Crystal; Symmetry; System; Theory; D(E) averaged from about 0.2 eV below to about 0.2 eV above E_F [states/eV per atom]; Spin polarisation near the Fermi level [%]; Maximum local spin moment [μB]
tetragonal Ni-Pd-Fe compound NiPd2Fe; P4/mmm; (001)-plane biaxial strain: +1%; HSE06; 0.490; -57.19; 3.697